Calculated properties

Within optB88-vdW//rev-vdW-DF2, the reaction Ir(cod)(Cp)* → Ir(cod)* + (Cp)* on Ir(111) precovered with 1.2 (Cp) per nm² (1.61 nm² cell, cod: 1,5-cyclooctadiene) (remark: the same calculation in rev-vdW-DF2 missed its lab check on clean surfaces' barriers; DFT didn't follow the whole path; it binds differently on the clean surface; the clean surface's value is doubtful) is found to have a transition-state destabilization relative to the clean surface, both energies referenced to the gas (positive = less stable) of 0.13 eV.

Within DD-PBE0 on HSE06 geometries, a F-for-O substitution adjacent to a Sc-for-Mg substitution in rock salt MgO (charge 0, spin 1, about Cs symmetry, nucleus: Sc with 5 O at 2.19 to 2.26 Å and 1 F at 2.34 Å, part of the defect and with the most spin) (remark: the ground state is unsure) is found to have a spin-up minus spin-down electron count in the atom's Voronoi cell of 0.949 electrons.